Relaxed structures from a DFT study of a Ga vacancy near the interface of SiO2 on the polar faces of GaN

They can include metastable forms and reference structures, such as a clean host or a free molecule. Learned potentials proposed many of the starting structures, and made any amorphous part.

A periodic cell (Ga157H12N150O146Si66, net moment 3 μB), relaxed in HSE06:
531
Lattice="11.0371 11.4701 0 -11.9201 11.4701 0 0.483 -0.349 25.1699" pbc="T T T"
N -9.174 8.86 0.447
N 2.304 8.862 0.443
N -3.02 7.218 0.509
N -3.462 18.689 0.515
N -6.886 11.125 0.617
N 4.59 11.126 0.614
N -2.099 4.196 0.703
N 3.223 5.745 0.722
N 0.118 6.493 0.723
N -6.068 8.022 0.696
N 5.41 8.024 0.696
N -2.539 15.665 0.705
N 5.805 16.363 0.747
N 2.781 17.214 0.721
N -0.323 17.962 0.724
N -0.768 9.577 0.832
N -5.674 16.361 0.751
N -1.21 21.046 0.83
N -1.167 1.203 0.911
N 1.007 3.479 0.852
N -3.76 10.363 0.854
N 7.717 10.365 0.858
N -10.032 11.941 0.856
N 1.448 11.941 0.856
N -1.611 12.672 0.913
N -4.725 13.406 0.907
N 6.752 13.408 0.905
N 0.566 14.95 0.855
N -7.812 14.2 0.97
N 3.666 14.201 0.972
Ga -7.406 9.359 1.226
Ga 4.071 9.361 1.225
Ga -3.468 5.446 1.264
Ga 1.879 7.077 1.268
Ga -1.226 7.748 1.255
Ga -4.281 8.557 1.329
Ga 7.195 8.559 1.33
Ga -10.45 10.099 1.322
Ga 1.03 10.098 1.324
Ga -3.907 16.914 1.262
Ga 1.439 18.543 1.27
Ga -1.665 19.218 1.256
Ga -2.505 2.445 1.438
Ga 2.761 4.004 1.433
Ga -0.358 4.751 1.364
Ga 4.997 6.215 1.374
Ga -5.163 11.594 1.394
Ga 6.31 11.597 1.393
Ga -8.204 12.363 1.361
Ga 3.276 12.363 1.364
Ga -2.946 13.915 1.442
Ga 2.32 15.476 1.438
Ga -0.799 16.221 1.367
Ga 4.555 17.683 1.374
Ga 0.561 1.715 1.502
Ga -2.025 10.901 1.496
Ga 9.455 10.902 1.492
Ga 0.119 13.185 1.501
Ga -6.044 14.665 1.527
Ga 5.435 14.669 1.526
N 1.893 7.062 3.25
N -1.235 7.785 3.241
N -7.392 9.327 3.225
N 4.087 9.328 3.224
N -3.862 16.973 3.25
N -1.671 19.256 3.244
N -0.337 4.733 3.319
N -3.425 5.507 3.253
N -6.497 6.267 3.314
N 4.982 6.267 3.316
N -4.294 8.545 3.28
N 7.184 8.545 3.284
N 1.021 10.076 3.285
N -8.247 12.37 3.338
N 3.235 12.367 3.341
N -0.778 16.204 3.324
N 1.452 18.527 3.252
N 0.576 21.549 3.284
N 0.579 1.687 3.421
N 2.76 3.984 3.365
N -2.066 10.855 3.417
N 9.418 10.856 3.414
N -5.173 11.6 3.352
N 6.301 11.602 3.35
N 0.136 13.158 3.419
N -2.974 13.918 3.393
N 8.506 13.919 3.389
N -6.058 14.668 3.439
N 5.422 14.674 3.437
N 2.32 15.459 3.369
Ga 3.204 5.778 3.933
Ga 0.113 6.534 3.899
Ga -2.977 7.27 3.935
Ga -6.07 8.059 3.923
Ga 5.403 8.064 3.923
Ga -9.135 8.825 3.932
Ga 2.351 8.827 3.947
Ga -0.741 9.548 3.942
Ga 2.77 17.25 3.947
Ga -0.325 18.002 3.904
Ga -3.414 18.736 3.926
Ga -1.183 21.02 3.947
Ga -1.195 1.181 4.022
Ga 0.994 3.484 3.995
Ga -2.109 4.252 3.96
Ga -5.167 5.008 3.978
Ga -3.847 10.323 3.97
Ga 7.634 10.331 3.957
Ga -6.94 11.088 3.962
Ga 4.538 11.081 3.978
Ga -10.014 11.856 3.966
Ga 1.465 11.856 3.962
Ga -1.636 12.649 4.023
Ga -4.734 13.379 4.011
Ga 6.744 13.383 4.006
Ga -7.842 14.16 4.003
Ga 3.638 14.161 3.999
Ga 0.554 14.954 3.996
Ga -2.549 15.72 3.964
Ga -5.604 16.473 3.967
N 0.992 3.468 5.926
N -2.114 4.252 5.91
N -5.179 5.011 5.924
N 3.215 5.764 5.873
N 0.117 6.527 5.869
N -2.98 7.282 5.896
N -6.059 8.056 5.895
N 5.415 8.059 5.907
N -9.134 8.834 5.893
N 2.36 8.832 5.909
N -0.74 9.559 5.891
N -3.85 10.327 5.924
N 7.634 10.334 5.906
N -6.94 11.095 5.926
N 4.542 11.082 5.941
N -10.031 11.856 5.919
N 1.447 11.858 5.91
N -4.752 13.39 5.947
N 6.729 13.397 5.939
N 3.632 14.174 5.945
N 0.551 14.939 5.926
N -2.555 15.72 5.917
N -5.612 16.473 5.912
N 2.782 17.24 5.893
N -0.32 17.998 5.878
N -3.416 18.744 5.887
N -1.18 21.03 5.901
N -1.64 12.638 5.968
N 9.839 12.639 5.968
N -7.848 14.171 5.955
Ga -0.338 4.737 6.524
Ga 4.976 6.277 6.511
Ga 1.897 7.039 6.489
Ga -1.215 7.796 6.531
Ga 7.18 8.552 6.513
Ga -2.069 10.821 6.539
Ga 9.408 10.825 6.54
Ga 3.203 12.371 6.543
Ga -2.985 13.925 6.535
Ga 8.492 13.93 6.532
Ga 5.411 14.695 6.55
Ga -0.776 16.206 6.528
Ga 1.46 18.513 6.502
Ga -1.657 19.263 6.535
Ga 0.589 1.678 6.56
Ga 2.743 4.001 6.553
Ga -3.431 5.515 6.588
Ga -4.296 8.551 6.566
Ga -7.372 9.315 6.571
Ga 1.008 10.086 6.56
Ga -5.17 11.601 6.564
Ga 6.314 11.608 6.552
Ga -8.275 12.368 6.553
Ga 0.149 13.147 6.56
Ga -6.066 14.693 6.553
Ga 2.305 15.471 6.551
Ga -3.873 16.983 6.588
Ga 4.537 17.747 6.568
Ga 0.567 21.555 6.572
Ga 4.119 9.307 6.676
N 4.92 6.03 8.435
N 1.905 7.033 8.412
N 7.417 8.624 8.441
N 1.481 18.52 8.43
N 0.602 1.668 8.517
N 2.702 4.004 8.497
N -0.348 4.713 8.467
N -1.228 7.798 8.485
N -4.289 8.556 8.531
N -7.358 9.316 8.546
N 0.971 10.107 8.523
N -2.061 10.812 8.487
N 9.435 10.819 8.493
N -5.164 11.606 8.52
N 6.331 11.631 8.502
N -8.284 12.372 8.506
N 3.18 12.413 8.484
N 0.156 13.143 8.514
N -3.004 13.923 8.463
N 8.478 13.93 8.459
N -6.079 14.695 8.505
N 5.398 14.708 8.497
N 2.267 15.494 8.492
N -0.785 16.186 8.472
N 4.542 17.745 8.531
N -1.662 19.265 8.494
N 0.566 21.562 8.549
N -3.453 5.512 8.551
N 4.064 9.377 8.627
N -3.892 16.975 8.562
Ga 0.14 6.519 8.994
Ga -1.655 12.639 9.006
Ga 9.824 12.653 9.008
Ga -0.282 17.985 8.999
Ga -2.114 4.225 9.123
Ga 2.287 8.8 9.085
Ga -6.939 11.132 9.119
Ga 4.54 11.177 9.069
Ga -4.756 13.409 9.126
Ga 6.719 13.433 9.125
Ga -7.879 14.2 9.06
Ga 3.6 14.215 9.055
Ga -2.545 15.682 9.129
Ga 1.886 20.268 9.137
Ga 0.96 3.457 9.181
Ga 3.162 5.777 9.192
Ga -2.975 7.284 9.195
Ga -6.022 8.025 9.2
Ga -0.749 9.546 9.199
Ga -3.813 10.339 9.162
Ga 7.664 10.394 9.179
Ga -10.02 11.865 9.221
Ga 1.461 11.863 9.204
Ga 0.532 14.928 9.179
Ga 5.818 16.459 9.237
Ga 2.768 17.248 9.173
Ga -3.399 18.721 9.228
Ga -1.18 21.014 9.205
Ga -5.629 16.435 9.275
N 0.221 6.513 10.859
N -1.684 12.648 10.882
N 9.789 12.653 10.884
N -7.936 14.225 10.945
N 3.545 14.22 10.94
N -0.219 17.982 10.864
N 2.361 8.776 11.024
Ga 4.17 9.285 11.045
N 4.555 11.151 11.046
N -2.126 4.206 11.059
N 3.23 5.762 11.108
N -3.735 10.365 11.109
N 7.741 10.366 11.115
N -6.947 11.148 11.102
N -4.794 13.419 11.072
N 6.685 13.423 11.071
N -2.566 15.673 11.068
N 2.784 17.231 11.096
N 1.929 20.269 11.085
N 0.89 3.426 11.203
N -2.97 7.269 11.173
N -5.996 8.049 11.219
N -0.679 9.482 11.238
N 0.454 14.892 11.201
N -3.407 18.734 11.191
N -1.132 20.953 11.248
N -9.996 11.873 11.279
N 1.492 11.864 11.261
N -5.701 16.413 11.272
N 5.773 16.423 11.25
Ga -7.352 9.336 11.461
Ga -0.381 4.843 11.599
N 5.504 8.033 11.577
Ga -0.815 16.305 11.602
Ga 0.429 1.572 11.695
Ga -1.127 7.597 11.657
Ga -1.931 10.9 11.669
Ga 9.541 10.914 11.674
Ga -5.119 11.622 11.69
Ga 6.339 11.623 11.688
Ga -8.179 12.511 11.722
Ga 3.315 12.487 11.692
Ga 0 13.03 11.687
Ga -2.994 13.875 11.653
Ga 8.476 13.887 11.655
Ga -6.202 14.568 11.726
Ga 5.275 14.582 11.719
Ga -1.559 19.06 11.672
Ga 2.704 3.989 11.785
Ga -3.46 5.447 11.767
Ga 1.897 7.016 11.768
Ga 2.276 15.457 11.781
Ga -3.896 16.91 11.788
Ga 1.455 18.465 11.776
Ga -4.209 8.619 11.879
Ga 7.34 8.638 11.941
Ga 1.133 10.014 11.896
Ga 0.654 21.501 11.918
Ga 4.893 6.197 12.032
Ga 4.471 17.734 11.954
O -0.849 6.04 13.052
O -1.294 17.512 13.055
O -0.959 11.805 13.169
O 10.516 11.808 13.175
O -7.042 13.532 13.207
O 4.448 13.524 13.196
H 2.72 3.94 13.316
H 1.679 6.947 13.281
H 2.278 15.404 13.31
H 1.225 18.413 13.288
O -5.276 11.323 13.432
O 6.245 11.339 13.436
O -2.968 13.47 13.418
O 8.534 13.498 13.422
O -3.285 5.298 13.555
O 1.483 9.749 13.648
O -3.73 16.78 13.574
O -4.089 8.956 13.669
O 7.495 8.992 13.716
O -9.997 9.77 13.663
O 4.341 17.854 13.778
O 4.785 6.302 13.85
Si -1.871 5.581 14.244
Si -2.091 12.403 14.237
Si 9.398 12.429 14.25
Si -2.308 17.049 14.254
Si -4.408 10.374 14.39
Si 7.1 10.405 14.414
O -2.98 11.13 14.724
O 8.509 11.178 14.777
Si -6.967 13.9 14.813
Si 4.516 13.891 14.8
O 3.167 8.063 14.933
Si 2.388 9.48 14.936
O -5.856 15.097 14.895
O 5.619 15.098 14.884
O 2.706 19.536 14.923
O -1.327 4.269 14.988
Si -9.098 9.486 14.953
O -7.933 10.625 14.979
O 3.543 10.627 14.98
O -1.767 15.722 14.969
Si 3.482 18.133 15.116
Si 3.914 6.656 15.164
O -1.868 6.833 15.27
O -8.415 14.396 15.326
O 3.068 14.384 15.32
O 2.369 16.947 15.309
O -2.297 18.29 15.29
O 2.785 5.49 15.365
O -0.87 1.699 15.459
O -1.336 13.149 15.454
O 0.981 3.506 15.725
O -5.371 10.257 15.702
O 6.113 10.26 15.703
O -6.512 12.667 15.738
O 4.973 12.665 15.733
O 0.542 14.959 15.685
Si -1.023 14.667 15.935
Si 2.051 15.487 15.923
Si -0.585 3.216 15.954
Si 2.492 4.018 15.958
O -4.109 5.826 16.033
Si -6.741 11.078 15.982
Si 4.737 11.077 15.977
O -4.551 17.303 16.047
Si -5.14 15.776 16.182
Si 6.335 15.771 16.172
O 1.515 9.55 16.284
O 1.077 21.03 16.304
Si -2.965 6.931 16.439
O -6.697 6.763 16.529
Si -3.4 18.401 16.454
O 4.774 6.765 16.575
O -3.299 8.505 16.67
O 8.186 8.504 16.684
O -4.009 14.763 16.718
O 7.459 14.755 16.717
O -0.989 9.853 16.859
O -1.427 21.323 16.869
O -6.288 15.898 17.321
O 5.184 15.902 17.308
O -1.137 3.338 17.487
O 2.656 4.085 17.54
Si -2.464 9.634 17.495
Si 0.488 9.576 17.498
Si 9.018 9.636 17.508
O -7.227 10.803 17.497
O 4.257 10.799 17.495
O -1.564 14.801 17.472
O 2.183 15.585 17.507
Si 0.046 21.049 17.516
O -3.373 10.957 17.689
O 8.109 10.958 17.702
Si 5.275 5.913 17.883
O -2.367 6.448 17.861
Si 4.828 17.394 17.85
O -2.802 17.918 17.875
Si -2.666 3.192 18.06
Si -3.091 14.659 18.056
O 0.527 8.156 18.3
O 0.089 19.626 18.311
O -10.579 10.784 18.534
O 0.905 10.781 18.517
O -4.879 6.421 18.682
O 6.61 6.405 18.709
O -3.342 13.274 18.827
O 8.124 13.279 18.838
Si 2.753 4.848 18.939
Si 2.308 16.325 18.916
O 3.622 17.279 18.913
O 4.075 5.79 18.952
O -2.107 9.184 19.014
O 9.379 9.188 19.026
Si -7.035 11.285 19.03
Si 4.445 11.275 19.027
Si -3.907 11.774 18.998
Si 7.571 11.775 19.009
O -3.129 4.353 19.101
Si -3.347 5.96 19.059
O -3.545 15.814 19.107
Si -3.775 17.42 19.074
O 1.464 5.79 19.197
O -5.494 11.735 19.163
O 5.984 11.724 19.172
O 1.02 17.258 19.21
O -7.923 12.619 19.287
O 3.559 12.611 19.282
Si 0.991 7.286 19.588
Si 0.556 18.757 19.599
O 2.467 15.109 19.944
O 2.887 3.641 19.983
O -7.45 10.04 20.009
O 4.027 10.03 20.005
Si 0.756 11.316 20.045
Si -10.724 11.315 20.064
O 2.268 8.028 20.239
O 1.838 19.499 20.241
O 1.652 1.379 20.29
O -3.322 11.072 20.342
O 1.211 12.853 20.27
Si -8.793 13.554 20.295
Si 2.689 13.553 20.28
O -2.88 6.62 20.447
Si -2.042 10.096 20.357
Si 9.437 10.097 20.371
O 8.159 11.075 20.353
O -0.779 11.092 20.471
O 10.7 11.091 20.494
O -3.306 18.079 20.462
O -0.248 7.121 20.642
O -0.68 18.6 20.658
Si -8.603 9.36 20.939
Si 2.868 9.359 20.934
O -9.798 10.44 21.048
O 1.678 10.445 21.037
Si -1.709 7.358 21.288
Si -2.143 18.828 21.302
O -1.988 8.944 21.473
O -2.435 20.412 21.483
O -7.957 13.652 21.67
O 3.513 13.654 21.663
O -6.564 11.514 22.355
O 4.907 11.516 22.352
O -8.231 8.922 22.465
O 3.241 8.921 22.46
O -1.83 6.757 22.814
Si -7.088 12.949 22.814
Si 4.385 12.953 22.808
O -2.263 18.23 22.828
O -5.749 8.964 23.424
O 5.728 8.966 23.423
O 4.934 4.499 23.503
O -0.418 4.608 23.549
O 1.133 7.651 23.524
O 4.492 15.972 23.499
O -0.858 16.074 23.55
O 0.696 19.118 23.525
O -1.684 2.242 23.619
O -3.112 4.419 23.642
O 2.338 5.048 23.568
O -5.884 13.723 23.581
O -2.129 13.71 23.621
O 5.591 13.725 23.573
O -3.553 15.89 23.646
O 1.896 16.516 23.568
O 1.124 1.179 23.745
O -4.504 6.572 23.661
O 6.976 6.573 23.664
O 0.68 12.654 23.749
O 4.276 6.924 23.817
O -3.159 8.643 23.834
O 8.316 8.644 23.841
Si 2.301 8.702 23.783
Ga -5.873 10.703 23.794
O -1.569 10.657 23.844
Ga 5.601 10.706 23.791
O 9.905 10.658 23.846
O -4.13 11.228 23.826
O 7.345 11.228 23.826
O 3.832 18.395 23.818
Si 1.864 20.169 23.786
Ga 0.774 5.902 23.933
Si -2.951 7.058 23.939
O -9.811 10.2 23.881
O 1.667 10.205 23.877
Ga 0.333 17.369 23.933
Si -3.391 18.53 23.946
Si -1.683 3.778 24.05
O -8.221 12.511 23.958
O 3.254 12.519 23.955
Ga -5.314 15.482 23.968
Ga 6.164 15.483 23.965
Ga -0.622 0.898 24.106
Si 3.784 5.394 24.095
Si -5.741 7.564 24.098
Si 5.739 7.566 24.097
Ga -1.065 12.368 24.108
Si -2.124 15.246 24.051
Si 3.342 16.863 24.095
Si -3.033 10.172 24.258
Si 8.442 10.174 24.26
Si -9.601 11.748 24.268
Si 1.877 11.752 24.268
H 1.498 3.073 25.001
H -0.339 9.351 24.987
H 1.058 14.545 25.004
H -0.781 20.817 24.985
H -4.27 13.02 25.053
H 7.207 13.021 25.051
H -7.246 13.865 25.126
H 4.228 13.864 25.128
